At the r2SCAN level, La4CrOS6 (space group Cm) shows a Bader partial charge averaged over La sites of 1.96 e, a Bader partial charge averaged over Cr sites of 1.18 e, a Bader partial charge averaged over O sites of -1.37 e and a Bader partial charge averaged over S sites of -1.28 e.